We ran PBE0 on orthorhombic GaNO2Zn2 (space group Cmc21) and found that its computed smallest direct gap is 3.305 eV.